DFT results

HfOI2 (space group Cm) was studied in DD-RSH-CAM+SOC, where its calculated energy band gap equals 1.7 eV.